Simulation summary

[HISS] Mo4HfSc (#216): density of states within about 0.2 eV of the Fermi energy = 0.581 states/eV per atom, Voigt–Reuss–Hill shear modulus = 69.70 GPa, E_Hill = 187.4 GPa, C11 = 274.4 GPa, C12 = 163.3 GPa, C44 = 81.14 GPa
[LDA] Cu3AsS4 (#215), uniaxial strain ε = -2% along [110]: density of states within about 0.2 eV of the Fermi energy = 0.312 states/eV per atom
[r2SCAN] PbSn2Si (#187), at the lattice parameters of Sn2GeSi: density of states within about 0.2 eV of the Fermi energy = 0.172 states/eV per atom
[PBEsol] PtNb (#10): density of states within about 0.2 eV of the Fermi energy = 0.562 states/eV per atom, Voigt–Reuss–Hill shear modulus = 123.3 GPa, E_Hill = 318.4 GPa, Voigt-Reuss-Hill Poisson ratio ν_VRH = 0.291, isotropic aggregate VP = 5.272 km/s, polycrystalline shear wave velocity = 2.861 km/s
[r2SCAN] In5P2AsN2 (R3m): density of states within about 0.2 eV of the Fermi energy = 0.070 states/eV per atom
[r2SCAN] hafnium lead carbide (#194), (0001) in-plane biaxial strain of +0.75%: density of states within about 0.2 eV of the Fermi energy = 0.363 states/eV per atom, strain energy per atom = 1.854 meV/atom, mean in-plane normal stress in the tension-positive convention = 2.205 GPa
[r2SCAN] WNi4 (R-3m), on the lattice of WPd4: density of states within about 0.2 eV of the Fermi energy = 1.315 states/eV per atom, degree of spin polarisation around EF = -58.24 %, largest local magnetic moment (spin contribution) = 0.924 μ_B
[SG4] ZnCu2AsS4 (#121): density of states within about 0.2 eV of the Fermi energy = 0.383 states/eV per atom
[r2SCAN] ScHfRhZn (P4mm) (remark: doubtful): density of states within about 0.2 eV of the Fermi energy = 0.770 states/eV per atom, average electron speed at the Fermi level = 3.096 10⁵ m/s
[optB86b-vdW] indium(I) sulfide (#63): density of states within about 0.2 eV of the Fermi energy = 0.230 states/eV per atom
[PBEsol] AgRhMg4 (#123), external pressure of 3 GPa: density of states within about 0.2 eV of the Fermi energy = 0.280 states/eV per atom
[r2SCAN] Mo3W5 (Cmmm): density of states within about 0.2 eV of the Fermi energy = 0.425 states/eV per atom
[r2SCAN+SOC] ZnSc2 (#63): density of states within about 0.2 eV of the Fermi energy = 0.966 states/eV per atom
[r2SCAN] MgSc2CAs (P4/mmm): density of states within about 0.2 eV of the Fermi energy = 0.363 states/eV per atom, direction-averaged ωp = 3.526 eV, intraband plasma energy for polarisation parallel to the basal plane = 3.379 eV, c-axis unscreened plasma energy = 3.802 eV, orientation-averaged ρλ product = 19.12 10⁻¹⁶ Ω m², product of resistivity and electron mean free path in the ab plane = 19.77 10⁻¹⁶ Ω m²
[r2SCAN] Cu3Pt (R-3m): density of states within about 0.2 eV of the Fermi energy = 0.391 states/eV per atom, average electron speed at the Fermi level = 7.240 10⁵ m/s
[HISS] potassium (#229), (001) in-plane biaxial strain of -1%: density of states within about 0.2 eV of the Fermi energy = 0.666 states/eV per atom, average electron speed at the Fermi level = 9.447 10⁵ m/s
[HSE06] SrZn3Ga (I4mm): density of states within about 0.2 eV of the Fermi energy = 0.371 states/eV per atom
[HSE06] Pt2Hf2Ca (#139): density of states within about 0.2 eV of the Fermi energy = 0.332 states/eV per atom, Voigt–Reuss–Hill shear modulus = 42.51 GPa, E_Hill = 113.7 GPa, C11 = 190.9 GPa, C12 = 79.61 GPa, C13 = 91.05 GPa
[LDA] ReGe (P213): density of states within about 0.2 eV of the Fermi energy = 0.696 states/eV per atom
[r2SCAN+SOC] Sn8PbSi (I-4), on the lattice of Sn8GeSi: density of states within about 0.2 eV of the Fermi energy = 0.022 states/eV per atom
[optPBE-vdW] Cu2Pd (#227): density of states within about 0.2 eV of the Fermi energy = 0.338 states/eV per atom
[r2SCAN+rVV10] ZrSeTe (#12), uniaxial ε_[100] = +1.6%, ε⊥ = 0: density of states within about 0.2 eV of the Fermi energy = 0.082 states/eV per atom, strain energy per atom = 0.780 meV/atom, uniaxial stress (tension positive) = 0.518 GPa
[PBEsol] ZnAgPdPt (#47): density of states within about 0.2 eV of the Fermi energy = 0.415 states/eV per atom, average electron speed at the Fermi level = 6.330 10⁵ m/s, Voigt–Reuss–Hill shear modulus = 54.69 GPa, E_Hill = 148.9 GPa, direction-averaged ωp = 6.458 eV, orientation-averaged ρλ product = 9.823 10⁻¹⁶ Ω m²
[r2SCAN] Cr2HfSiC4 (#156): density of states within about 0.2 eV of the Fermi energy = 0.392 states/eV per atom